Simulation summary

| Compound | Space group | Case | Functional | Result |
|---|---|---|---|---|
| In₃Y₂N₅ | R-3m, no. 166 | - | AM05 | cell volume per atom 13.2 Å^3/atom |
| Zn₄CdMgO₆ | P2/m, no. 10 | - | MACE-MPA-0 (machine-learned potential) | B0 157 GPa |
| BaCaNb2O6 | P4/mmm | on the lattice of SrCaNb2O6 | DFT-PBEsol | mean nearest-neighbor separation 2.151 Å; average nearest-neighbor distance at the 12-coordinate Ba site 2.871 Å |
| CdPbSeTe | P3m1, no. 156 | - | r2SCAN+rVV10 | harmonic average of the effective mass of holes over crystal directions 0.523 m0 |